Computed values

Formula; System; Theory; Remark; Eth (thermochemical, 0 K) [eV]
gas-phase dissociative electron attachment e⁻ + n-C6H14 → CH3CH2CHCH2CH2CH3 + H⁻; parent molecule: hexane; CCSD(T)//ωB97X-D3(BJ); not checked against measurements; 3.48
electron-induced breakup of a free CF3CHF molecule into structurally rearranged CF3CH⁺, a neutral fluorine atom and 2 outgoing electrons; parent molecule: 1,2,2,2-tetrafluoroethyl radical; r²SCAN-D4//ωB97X-D3(BJ); not checked against measurements; 12.75
dissociation of an isolated AgCl(NH3) molecule into Ag(NH3) and Cl⁻ upon capture of a free electron; -; r²SCAN-D4//ωB97X-D3(BJ); not checked against measurements; 0.66
the gas-phase dissociative ionization e⁻ + Zr(NEt2) → Zr⁺ + NEt2 + 2 e⁻; -; PBE0-D3(BJ)//ωB97X-D3(BJ); "not checked against measurements; a ground state's spin is unsure; an atom's spin-orbit lowering may be too small"; 9.78